{"formula": "monoclinic Mo₃VSe₇Te", "sg": "Cm, no. 8", "case": "two-dimensional crystal, 1L", "xc": "r2SCAN+D3(BJ)", "calculated E_gap [eV]": 0.00}
{"formula": "tetragonal Rh₄CoGa₅", "sg": "P4/mmm, no. 123", "xc": "HSE06 hybrid DFT", "calculated E_gap [eV]": 0.00}